Calculated properties

When the (110) Li<sub>2</sub>CaBr<sub>4</sub> surface in C2/m (slab thickness = 8.1 Å) is calculated with r²SCAN, the E<sub>vac</sub> − E<sub>VBM</sub> is 7.30 eV.